DFT results

Crystal  Space group  Case  Theory  Remark  Result
magnesium tetraphosphide  P2₁/c  gap: HSE06, wavelength: 589, thickness: 500  r2SCAN with independent particles and HSE06's gap, where absorption reaches 1 per μm  by direct transitions alone, 0.64 eV above the indirect gap  optical absorption edge taken at α = 1 μm⁻¹ 1.92 eV
Pd₃Pt₃Sn₂Ge  P-62m  -  DFT (r2SCAN)  -  cell volume per atom 16.7 Å³/atom
CsNa₂AuS₂  I4mm  -  hybrid DFT (HSE06)  -  magnetization M 0.00 μB/atom
ScOsGe  P-62m  -  DFT (r2SCAN)  -  calculated band gap 0.00 eV
K₂CoO₃  Cmcm  -  r2SCAN+U  -  density 3.43 g/cm^3; energy above the lowest-energy combination of other phases 33 meV atom⁻¹
CsFeF4  I-42m  -  r2SCAN+U  -  density 3.07 g/cm^3
HfPdGa  P-62c  -  DFT (PBE)  -  density 11.27 g/cm^3; energy above the lowest-energy combination of other phases -53 meV atom⁻¹; cohesive energy per atom 4.96 eV per atom; D(E_F) 0.38 per eV per atom
La3U2Pt2In4  Pbam  -  DFT (r2SCAN)  the magnetic order is undecided  magnetization M 0.00 μB/atom
CaPt  Cmcm  without spin polarization  DFT (r2SCAN)  -  modulus of rigidity 29 GPa; elastic modulus 77 GPa
MgRhF₆  R-3  -  hybrid DFT (HSE06)  -  calculated direct gap E_g^dir 2.32 eV
NaHF(BF₄)  C2  -  DFT (r2SCAN)  -  density 2.32 g/cm^3; energy above the lowest-energy combination of other phases 36 meV atom⁻¹; cohesive energy per atom 4.51 eV per atom
cobalt trifluoride  Ibam  -  hybrid DFT (HSE06)  -  magnetization M 0.00 μB/atom
potassium metagallate  I-42d  -  DFT (r2SCAN)  -  ΔH_f -2.04 eV per atom
Na7AsTe2  I4/mmm  -  DFT (r2SCAN)  -  ΔH_f -0.86 eV per atom
FePtO₃(OH)  P2₁  -  r2SCAN+U  -  ΔH_f -1.14 eV per atom
Pt₂Tl  Fd-3m  -  DFT (r2SCAN)  -  ΔH_f -0.07 eV per atom